Crystal; Space group; Theory; Remark; top zone-centre optical mode [cm⁻¹]
BaFeSb2O6; R3; MACE-MPA-0 (machine-learned potential); without LO-TO splitting; 691
Cu1 Np1 O1 Sb1; P4/nmm; MACE-MPA-0 (machine-learned potential); without LO-TO splitting; 382